r²SCANh predicts that ordered Sn0.9375Si0.0625O2 [Fmmm] has a calculated electronic band gap of 2.84 eV. HSE predicts that RbBS2 [R-3c] has a calculated electronic band gap of 3.86 eV. r²SCAN gives GaZn2Mo3N [Fd-3m] a calculated electronic band gap of 0.00 eV. r²SCAN gives RbAl2Ge2 [P-3m1] a calculated electronic band gap of 0.00 eV.